Calculated properties

[r2SCAN meta-GGA] Mo2YSi2C (#123): unscreened free-carrier plasma energy ħω_p = 3.99 eV, minimum Drude plasma frequency over polarization directions = 3.88 eV, energy of the lowest plasmon mode = 18.08 eV, solar absorptance at zero transmittance = 44 %, fraction of daylight transmitted by a 10-nm-thick film = 23 %, spectral width of the indefinite-permittivity range = 0.00 eV
[r2SCAN meta-GGA] Pt2W (#139): unscreened free-carrier plasma energy ħω_p = 6.89 eV, minimum Drude plasma frequency over polarization directions = 4.82 eV, energy of the lowest plasmon mode = 13.75 eV, −ε′/ε″ (633 nm) = 0.51, solar absorptance at zero transmittance = 30 %, fraction of daylight transmitted by a 10-nm-thick film = 19 %
[r2SCAN meta-GGA] AlIr2YLa (#44): unscreened free-carrier plasma energy ħω_p = 2.88 eV, minimum Drude plasma frequency over polarization directions = 1.88 eV, energy of the lowest plasmon mode = 12.62 eV, solar absorptance at zero transmittance = 46 %, fraction of daylight transmitted by a 10-nm-thick film = 33 %, spectral width of the indefinite-permittivity range = 0.00 eV
[r2SCAN meta-GGA] GaYSi (#194): unscreened free-carrier plasma energy ħω_p = 2.87 eV, minimum Drude plasma frequency over polarization directions = 2.45 eV, energy of the lowest plasmon mode = 15.09 eV, −ε′/ε″ (633 nm) = 0.22, solar absorptance at zero transmittance = 41 %, fraction of daylight transmitted by a 10-nm-thick film = 23 %